{"compound": "lanthanum antimonide LaSb2", "space_group": "P2_1/c", "system": "(010) facet, 7.3 Å thick film", "method": "HISS", "E_vac − EF [eV]": 3.7}
{"compound": "indium gallium antimonide In3Ga4Sb7", "space_group": "P1", "system": "neutral vacant antimony site (VSb) (site 7 of 7), 28-atom cell, chemical potentials of the pure elements", "method": "DFT-LDA", "remark": "doubtful: it includes the strain energy of another functional's geometry", "formation energy [eV]": 2.8}
{"compound": "intermetallic InAl5", "space_group": "P4/mmm", "system": "neutral indium on the aluminum site (InAl) (site 3 of 3), 54-atom host supercell", "method": "GGA-PBEsol", "remark": "doubtful", "average DOS within approximately ±0.4 eV of the Fermi level [states/eV per atom]": 0.398}
{"compound": "intermetallic Ta4W4Mo3(110) slab", "space_group": "C2/m", "system": "8.9 Å thick film", "method": "HSE", "calculated energy gap [eV]": 0.0}
{"compound": "intermetallic Mg4Au2Sn", "space_group": "R-3m", "system": "neutral vacant tin site (VSn), 28-atom cell, chemical potentials of the pure elements", "method": "HSE", "remark": "doubtful: it includes the strain energy of another functional's geometry", "formation energy [eV]": 0.2}
{"compound": "gold nickel telluride AuNi5Te8", "space_group": "I-4m2", "system": "neutral vacant tellurium site (VTe) (next to 4 Ni), 28-atom cell, chemical potentials of the pure elements", "method": "optB88-vdW", "remark": "doubtful: it includes the strain energy of another functional's geometry", "formation energy [eV]": 1.9}
{"compound": "copper aluminum oxide CuAl2O4", "space_group": "Fddd", "system": "germanium substituting for copper (GeCu), site fraction 1/4", "method": "HSE", "remark": "doubtful: the cells may differ in a second way, such as a distortion that only some of them made, so their differences needn't come from the stated change", "ΔE_sub [eV]": -0.8}
{"compound": "stannite-type Cu2CdSiTe4", "method": "r²SCAN", "calculated maximum gap around the Fermi energy [eV]": 0.704, "calculated E_gap (HOMO-LUMO) [eV]": 0.704}
{"compound": "Ca5P3H", "space_group": "P6_3/mcm", "system": "neutral argon interstitial (Ar_i), 36-atom cell, chemical potentials of the pure elements", "method": "HSE", "remark": "doubtful: it includes the strain energy of another functional's geometry", "formation energy [eV]": 3.8}
{"compound": "cesium rubidium manganese iodide CsRbMnI6", "space_group": "F-43m", "method": "r²SCAN", "density ρ [g/cm3]": 4.597, "average nearest-neighbor distance [Å]": 3.018, "length of lattice vector a [Å]": 11.44, "average distance from Rb to its 12 nearest neighbors [Å]": 4.045, "average distance from Cs to its 12 nearest neighbors [Å]": 4.045}
{"compound": "strontium tungsten oxide SrW2O6", "space_group": "C2/m", "system": "(010) facet, 13.2 Å thick film", "method": "HSE", "calculated direct gap Eg,dir [eV]": 2.736}
{"compound": "intermetallic CaNi3Al2", "space_group": "P6/mmm", "system": "zirconium substituting for calcium (ZrCa), site fraction 1/6", "method": "r²SCAN+rVV10", "average DOS within approximately ±0.4 eV of the Fermi level [states/eV per atom]": 0.458}
{"compound": "hafnium zirconium copper silicide HfZrCuSi4", "space_group": "Cmcm", "system": "(001) facet, 9.1 Å thick film", "method": "r²SCAN", "average nearest-neighbor distance [Å]": 2.487, "slab thickness d between the centres of the outermost atoms [Å]": 7.550, "shortest interatomic contact [Å]": 2.250}
{"compound": "Sr2Pd4PSb3", "space_group": "P-4m2", "method": "HSEsol", "average DOS within approximately ±0.4 eV of the Fermi level [states/eV per atom]": 0.390}
{"compound": "platinum silver sulfide Pt2AgS4", "space_group": "I4_1/amd", "system": "bromine substituting for sulfur (BrS), site fraction 1/16", "method": "r²SCAN", "ΔE_sub [eV]": 0.4}
{"compound": "intermetallic PtAu2", "space_group": "I4/mmm", "system": "neutral native platinum interstitial (Pt_i), 27-atom host supercell", "method": "mBEEF", "remark": "doubtful", "average DOS within approximately ±0.4 eV of the Fermi level [states/eV per atom]": 0.534}
{"compound": "Ga3AlAs2Sb2", "space_group": "Cm", "method": "BEEF-vdW", "remark": "doubtful: it includes the strain energy of another functional's geometry", "E_f [eV atom⁻¹]": -0.2}
{"compound": "Zr2Ti3N5", "space_group": "Immm", "system": "(010) surface, 6.6 Å film", "method": "r²SCAN", "remark": "doubtful", "average DOS within approximately ±0.2 eV of the Fermi level [states/eV per atom]": 0.458}
{"compound": "intermetallic Zr2PtNi2", "space_group": "P4/mbm", "system": "gold substituting for platinum (AuPt), site fraction 1/6", "method": "DFT-LDA", "average DOS within approximately ±0.4 eV of the Fermi level [states/eV per atom]": 0.685}
{"compound": "cesium rubidium gold phosphide CsRbAuP", "space_group": "Ama2", "method": "EV93", "hole effective mass mh* harmonically averaged over directions [m_e]": 1.462}
{"compound": "intermetallic Rh2NiGa3", "space_group": "P4/mmm", "system": "zinc substituting for gallium (ZnGa) (14-fold site), site fraction 1/12", "method": "vdW-DF2", "remark": "doubtful: it includes the strain energy of another functional's geometry", "ΔE_sub [eV]": -0.6}
{"compound": "vanadium iridium germanide V6IrGe", "space_group": "Pm-3", "system": "neutral vanadium on the germanium site, 32-atom cell, chemical potentials of the pure elements", "method": "r²SCAN+SOC", "formation energy [eV]": 0.9}
{"compound": "intermetallic TaSn2(0001) slab", "space_group": "P6_222", "system": "12.3 Å thick film", "method": "HSE", "E_vac − EF [eV]": 4.3}
{"compound": "intermetallic SrMg5In2(010) slab", "space_group": "Immm", "system": "13.0 Å thick film", "method": "r²SCAN+D3(BJ)", "surface energy [J/m^2]": 0.8}